Calculated properties

With r2SCAN+rVV10, we obtain for C18H54B2P2Si4 in P-1 a hydrogen 1s occupation number per atom of 0.8 and a mean energy of the filled hydrogen 1s states measured from the valence band edge of -4.59 eV.